First-principles data

crystal, space group, functional, static dielectric constant
MgZnO2, Cm, GGA-PBEsol, 8